Simulation summary

Calculations on the point defect Beᵢ in orthorhombic Pb₅Zr₂Ti₃O₁₅ (space group Pmm2) with r2SCAN, against HSE06's band edges yield a trap depth of the deepest defect level, relative to the nearest band edge of 0.20 eV.